{"formula": "pristine Mo(110)", "case": "surface Mo atom (bonded to 10 Mo, and to 2 C of the adsorbate; 0.1 Å above the adsorbate-free surface's top heavy atom) beside reacted PhSH (split into C6H5S (on Mo) and H (on Mo)), at a coverage of 0.89/nm²", "xc": "r²SCAN on r²SCAN+rVV10 geometries", "remark": "other products may be lower", "Bader charge of Mo (ground state) [e]": 0.28, "Bader charge of Mo (with the core hole, counting its charge) [e]": -0.18}